DFT results

r2SCAN+rVV10//rev-vdW-DF2 predicts that solid Co(C7H10N2)2(C8H5F3NO)2 (C7H10N2 has SMILES CN(C)c1ccncc1, C8H5F3NO has SMILES [O-]C(=Cc1ccccn1)C(F)(F)F) (crystalline molecular solid, P$\bar{1}$ symmetry, primitive-cell Z = 1) (remark: the same calculation in rev-vdW-DF2 missed its lab check on differences between like compounds; a free molecule has an imaginary mode) has a sublimation energy at 0 K without ZPE of 247.0 kJ mol⁻¹ and a ΔH$_{subl}$ at T = 298 K of 242.0 kJ mol⁻¹.
LDA predicts that monoclinic P21/c ZrO$_{2}$ with uncompensated V_O on 1.56% of the O sites (epitaxially matched to polar-phase (001) at 0% in-plane biaxial strain, oriented to minimize its own energy, Zr$_{32}$O$_{63}$ cell) (remark: not checked against measurements) has a theoretical energy band gap (counting any defect levels) of 1.10 eV.
r2SCAN+rVV10 predicts that ZrO$_{2}$ (polar orthorhombic Pca2₁) doped with Co on 3.12% of the cation sublattice and charge-balanced by vacancies on 1.56% of O sites (fully relaxed, one Zr$_{31}$CoO$_{63}$ SQS, uniform shift-across (SA) switching path through Pbcm, O passing through the cation planes) has a mean distance moved by the anions relative to the cations of 0.705 Å and an average dynamical charge per anion along the switching path of -2.00 e.
r2SCAN predicts that a Zn atom (bonded to 4 O; 3.49 Å from the defect) at interstitial H (charge -1; as a hydroxyl; nearest metals In at 2.4 Å, Zn at 2.5 Å, Zn at 2.6 Å, Zn at 2.8 Å and Zn at 2.9 Å) in a-InZnO (In:Zn = 1:3) (remark: not checked against measurements; a learned potential made the glass; it may ionize in a larger cell; metals trap two of the electrons, and in HSE06 such forms are almost never as stable as charge +1; includes a lasting rearrangement of the glass; without the cell's charged background, about 0.2 eV higher per unit of positive charge; with the core hole its sign may differ) has an initial-state zinc 1s core-electron binding energy minus its mean value in the film without defects of -0.40 eV and a change in the atom's initial-state Zn 1s binding energy on introducing the defect of -0.16 eV.
ωB97M-V//r2SCAN+rVV10 predicts that AsH$_{3}$ on Cl-terminated Si$_{0.5}$Ge$_{0.5}$(100)-(2×1), with one Cl per dimer atom (molecular adsorption, coverage 0.82 nm⁻²) (remark: not checked against measurements; one random arrangement of the alloy) has an electronic adsorption energy ΔE$_{ads}$, exothermic negative of -0.17 eV.
r2SCAN+rVV10//rev-vdW-DF2 gives MoO$_{2}$I adsorbed on the Si-terminated (112) surface of tetragonal MoSi$_{2}$ (remark: the same calculation in rev-vdW-DF2 missed its lab check; the surface itself rearranges) an adsorbate binding energy (negative = attractive) of -5.44 eV and a formation energy taking Mo(s), HI(g), H$_{2}$O(g) and H$_{2}$(g) as the reference states of -3.53 eV.
RPBE ΔSCF on r2SCAN+rVV10 geometries predicts that a surface Ti atom (bonded to 8 Si, and to O of the adsorbate; level with the adsorbate-free surface's top heavy atom; one of 2 alike) beside intact adsorbed acetylacetone (enol) on pristine (001) facet of C54-type TiSi$_{2}$ (surface concentration Γ = 0.64 nm⁻²) (remark: its lab check passed, but had no case like this; the thin slab distorts; the surface is metastable, as it has a lower form) has a titanium 2p3/2 core-electron binding energy shift (ΔCEBE) from the same level in the substrate of 0.65 eV.
PBE0-D3(BJ)//ωB97X-D3(BJ) gives the gas-phase dissociative ionization e⁻ + SiH2(SMe2) → SiH2 + Me2S⁺ + 2 e⁻ (remark: not checked against measurements) a thermochemical threshold at 0 K of 9.75 eV.
r2SCAN predicts that an oxygen–yttrium divacancy in cubic yttrium oxide (Ia$\bar{3}$) (charge -1, on the Y site with 6 O at 2.25 to 2.33 Å, atom: Y with 5 O at 2.14 to 2.28 Å, 2.5 Å from the defect) has a net Bader charge on Y in the ground state of 2.16 e and a shift in the QTAIM atomic charge of Y from its value in the defect-free crystal of -0.04 e.
LAK on r2SCAN geometries gives an O atom (neighbours Ga at 1.84 Å (which has 3 O), Ga at 1.89 Å (4 O), In at 2.18 Å (6 O); 3.28 Å from the defect) at an O vacancy (charge +1; the missing O was bonded to 1 Ga and 2 Zn; nearest metals Ga at 1.8 Å, Zn at 2.0 Å, Zn at 2.8 Å, Zn at 3.0 Å and Zn at 3.3 Å) in amorphous In-Ga-Zn oxide (In:Ga:Zn = 2:1:1) (remark: a learned potential made the glass; this form is never the stable one in HSE06) a spin-up minus spin-down s-electron count in the atomic PAW sphere of 0.005 electrons and an atomic p spin population (PAW sphere) of 0.057 electrons.
r2SCAN with a full core hole gives an O atom (neighbours Ga at 1.82 Å (which has 4 O), Ga at 1.83 Å (4 O), Zn at 2.06 Å (4 O); 3.9 Å from the defect) at an O vacancy (charge 0; the missing O was bonded to 1 In, 1 Ga and 1 Zn; nearest metals Zn at 1.7 Å, In at 2.0 Å, Ga at 2.6 Å, Zn at 3.2 Å and Ga at 3.6 Å) in non-crystalline In–Ga–Zn oxide with [In]:[Ga]:[Zn] = 1:3:2 (1 eV broadening, energies calibrated against the measured ZnO peak) (remark: not checked against measurements; a learned potential made the glass) a X-ray absorption cross-section σ at O K-edge peak 1 of 3 of 1.01 Mb, a cross section at the 2nd of 3 maxima in the O K-edge NEXAFS of 1.09 Mb and an O K-edge XANES peak cross-section (peak 3 of 3) of 0.52 Mb.
RPBE predicts that indium arsenide (F$\bar{4}$3m) (under uniaxial tension along [110], all other stress components relaxed) has a true stress in tension at 28.2% strain of 7.87 GPa, a true stress in tension at 28.7% strain of 7.84 GPa, a true stress in tension at 29.4% strain of 7.69 GPa and a true stress in tension at 30% strain of 7.57 GPa.
DLPNO-CCSD(T)/CBS//B3LYP-D4 plus ωB97M-V/SMD solvation gives the oxidative attack of HO$_{2}$⁻ on the Si–Si bond of the Si(OH)$_{3}$–SiH$_{3}$ cluster model of Si in water (1 further explicit water, etchant at 1 mol/L, multistep oxidation) (remark: this method missed its lab check; the change with temperature is unreliable; with so few waters the separated reactants lie too high, so the etchant seems too reactive) a log10 of the pseudo-first-order Eyring rate constant per bond in s⁻¹ at 80 °C and 1 mol/L etchant of 9.5.
r2SCAN+rVV10//rev-vdW-DF2 gives solid Sn(C5H11)2Cl2 (C5H11 has SMILES [CH2-]CCCC) (molecular crystal, space group P212121, 4 formula units per primitive cell, an ordered model of a disordered crystal) (remark: the same calculation in rev-vdW-DF2 missed its lab check on differences between like compounds) a sublimation energy at 0 K without ZPE of 126.2 kJ mol⁻¹ and a sublimation enthalpy at 298 K, estimated as the static lattice energy magnitude minus 2RT of 121.3 kJ mol⁻¹.
r2SCAN+rVV10 predicts that AsH$_{3}$ adsorption on Si(100)-2×1 with a single H on each atom of every dimer (molecular adsorption, coverage 0.85 nm⁻²) has a net charge of the adsorbed species by Bader partitioning of 0.00 e and a vacuum level shift ΔE$_{vac}$ due to adsorption of 0.00 eV.
RPBE gives the (22$\bar{4}$1) twin grain boundary in WC-structure MoP (remark: not checked against measurements) a work of separation of 2.64 J/m^2.